Simulation summary

At the r²SCAN level, CuPTe3 in Cmc2_1, #36 (cell parameters taken from CuAsTe3) shows a theoretical bandgap energy of 0.00 eV.

At the HSE06+D3(BJ) level, C28H24N2O4S4 in P-1, #2 (remark: doubtful: the cell isn't fully relaxed) shows a theoretical Eg^dir of 2.053 eV.

According to HSE, ytterbium(II) chloride in Pnnm, #58 (cell parameters taken from YbBr2) (remark: 4f levels left out) has a theoretical bandgap energy of 6.22 eV.

According to r²SCAN+rVV10, SnZrSe3Te in Pm, #6 has a Sn-site bond length averaged over the 6 nearest neighbours of 2.781 angstrom.

According to r²SCAN, Sr2Cu2HfSe5 in C2/m, #12 (remark: doubtful: the gap is so narrow that the bands may be inverted) has a mh* (harmonic average over directions) of 0.475 mₑ.

According to GGA-PBEsol, an ultrathin sheet of lanthanum iodide has a me* of 1.55 mₑ.

At the HSE level, In7P2As3Sb2 in R3m, #160 (ε_[0001] = +1.5%, uniaxial) shows a theoretical bandgap energy of 0.00 eV.

According to EAM (force field), Ta2W3Mo2 in R-3m, #166 ((0001) in-plane biaxial strain of -2%) has an atomic volume of 16.0 Å³ per atom.

According to PET-OMat-S (machine-learned potential), Ir2Ni2Ge3Si in Pm, #6 has a lowest zone-center optical phonon frequency (negative if imaginary) of 80.36 1/cm.

At the MACE-MPA-0 (machine-learned potential) level, Na2YBiO4 in P2/m, #10 shows an incompressibility of 73 GPa.

According to HSE, beryllium diphosphide in P2_1/c, #14 ((010) in-plane biaxial strain of -0.5%) has an atomic volume of 15.9 Å³ per atom.

According to PET-MAD-S 1.6 (machine-learned potential), Pt3Au5 in Cmmm, #65 (remark: doubtful: it relaxed to a cell whose proportions differ from the given one's by over 8%) has a formation enthalpy of 0.05 eV atom⁻¹.

According to r²SCAN, Ca3W2N6 in I4/mmm (+2% biaxial strain in the (001) plane) has an electronic density of states near the Fermi level (within about 0.4 eV) of 0.077 states/eV per atom, a ΔE vs. the undeformed cell of 11.72 meV/atom and a direction-averaged in-plane stress σip (positive for tension) of 7.048 GPa.

At the HSEsol level, La5Y3Sb8 in R-3m, #166 shows a theoretical bandgap energy of 0.00 eV.

According to vdW-DF-cx, B1 hafnium nitride has an electronic density of states near the Fermi level (within about 0.2 eV) of 0.304 states/eV per atom and an avg. Fermi velocity vF of 10.91 10⁵ m/s.

According to MACE-MPA-0 (machine-learned potential), Ge3Se4 in C2/m, #12 ((010) in-plane biaxial strain of -1.6%) has an atomic volume of 23.3 Å³ per atom.